Simulation summary

Q: What does PBEsol on HSE06 geometries give for Cu_Ti in rutile titanium dioxide (q = 0, S = 3/2, approximately C1 symmetry) (remark: a lower, rearranged state exists)?
A: The net spin on all the Cu atoms is 0.91 electrons, the net spin on all the O atoms is 2.10 electrons and the net spin on all the Ti atoms is -0.01 electrons.